With AM05, we obtain for BaSrAg2SbAs in C2/m a calculated electronic band gap of 0.00 eV.

Calculations on Pd3CuAg2 in P-3m1 with HISS yield a calculated electronic band gap of 0.00 eV.

With PBEsol0, we obtain for TiAuAl in F-43m (constrained to the HfAuAl lattice) a calculated electronic band gap of 1.66 eV.

With DFT (r2SCAN), we obtain for Ca3Zn in Pm-3m a calculated electronic band gap of 0.00 eV.

Calculations on Ga3BP4 in P-4m2 with vdW-DF3-opt1 yield a calculated electronic band gap of 0.63 eV.

Calculations on NaMgAs in F-43m with hybrid DFT (HSE06) yield a calculated electronic band gap of 1.71 eV.

Calculations on MgCd3SeTe3 in Pmm2 (+1% axial strain in the [010] direction) with hybrid DFT (HSE06) yield a calculated electronic band gap of 1.75 eV.

Calculations on SnHfSi2O8 in P2/m with PBE0 yield a calculated electronic band gap of 4.52 eV.

Calculations on YScZnIn in F-43m with hybrid DFT (HSE06) yield a calculated electronic band gap of 0.00 eV.

With DD-r2SCANH, we obtain for B3N2P in I-4m2 (-0.75% biaxial strain in the (110) plane) a calculated electronic band gap of 2.35 eV.

With MN15-L, we obtain for BaMgZn2 in Fm-3m a calculated electronic band gap of 0.00 eV.

With optB88-vdW, we obtain for Si2CN4 in Aea2 (-1.2% axial strain in the [100] direction) a calculated electronic band gap of 4.47 eV.

Calculations on ZnTe in R3m with hybrid DFT (HSE06) yield a calculated electronic band gap of 2.25 eV. Measurements on ZnTe (F-43m) find a band gap of 2.3 eV (300 K).

Calculations on In2SnF4 in I4/mmm with hybrid DFT (HSE06) yield a calculated electronic band gap of 1.58 eV.

With HSE06+D3(BJ), we obtain for AsF3 in Pna2_1 (at 1.5 GPa) a calculated electronic band gap of 6.68 eV.

With hybrid DFT (HSE06), we obtain for Al2Pd3Zn in P4/mmm (on the lattice of Mg2Pd3Zn) a calculated electronic band gap of 0.00 eV.